Computed values

With r²SCAN molecular dynamics, we obtain for the recoil ejection of Mo from the surface of S-modified Mo(110) (1.2 S nm⁻² added to the bare surface) (Mo launched straight out along the surface normal, E<sub>recoil</sub> = 7.748 eV, 10×Mo-Mo + 1×Mo-S bonds, 1.66 Å under the highest atom, A = 0.84 nm², T = 0 K, one run) a site-projected magnetic moment of the Mo (atomic spheres) at 14.56 fs of 0.00 Bohr magnetons, a site-projected magnetic moment of the Mo (atomic spheres) at 27.2 fs of 1.84 Bohr magnetons, a site-projected magnetic moment of the Mo (atomic spheres) at 44.22 fs of 2.97 Bohr magnetons, a site-projected magnetic moment of the Mo (atomic spheres) at 63.65 fs of 3.75 Bohr magnetons, a site-projected magnetic moment of the Mo (atomic spheres) at 82.48 fs of 4.10 Bohr magnetons and a site-projected magnetic moment of the Mo (atomic spheres) at 112.13 fs of 4.33 Bohr magnetons.